| Crystal | Case | Theory | Remark | ¹³⁹La isotropic hyperfine coupling constant [MHz] | Axial component T of the ¹³⁹La A-tensor (A∥ = a_iso + 2T) [MHz] |
|---|---|---|---|---|---|
| baddeleyite-type HfO2 | point defect La_Hf, charge +1, spin 1, about C1 symmetry, nucleus: La with 7 O at 2.31 to 2.42 Å, part of the defect, 2.34 Å from the atom with the most spin | PBEsol on HSE06 geometries | a lower, rearranged state exists; the isotropic part lacks core polarization | 68.5 | -20.6 |